Simulation summary

crystal; space group; theory; B0 [GPa]
TaMoC2; P2; PET-OMAD-S (machine-learned potential); 298
tetragonal NbVFe2; P4/mmm, tetragonal; DFT-PBEsol; 242